{"formula": "4H-Ge", "case": "strained +5.4% in shear between [11̄00] and [112̄0]", "xc": "GGA-PBE", "lowest zone-centre optic mode frequency (negative when imaginary) [cm-1]": 46.01}
{"formula": "NbO₆Sc₂Sr", "sg": "R32", "xc": "GGA-PBEsol", "lowest zone-centre optic mode frequency (negative when imaginary) [cm-1]": -242.7}
{"formula": "ordered W₀.₅Mo₀.₅O₃", "sg": "P4mm", "xc": "GGA-PBE", "lowest zone-centre optic mode frequency (negative when imaginary) [cm-1]": -209.9}
{"formula": "AlN₄Sc₂Y", "sg": "I4̄m2", "xc": "PET-OMAD-S (machine-learned potential)", "lowest zone-centre optic mode frequency (negative when imaginary) [cm-1]": -199.4}
{"formula": "C₂MoSi", "sg": "P4̄m2", "xc": "SevenNet-l3i5 (machine-learned potential)", "remark": "doubtful: it relaxed to a cell whose proportions differ from the given one's by over 8%", "lowest zone-centre optic mode frequency (negative when imaginary) [cm-1]": 168.1}
{"formula": "AlC₂Zr", "sg": "P4/mmm", "xc": "GGA-PBE", "lowest zone-centre optic mode frequency (negative when imaginary) [cm-1]": 101.7}
{"formula": "AsCaISr", "sg": "Pmm2", "xc": "PET-OMat-S (machine-learned potential)", "lowest zone-centre optic mode frequency (negative when imaginary) [cm-1]": 35.17}
{"formula": "hcp Fe", "sg": "P63/mmc", "case": "+1.5% biaxial strain in the (0001) plane", "xc": "PET-MAD-S 1.6 (machine-learned potential)", "lowest zone-centre optic mode frequency (negative when imaginary) [cm-1]": 243.3}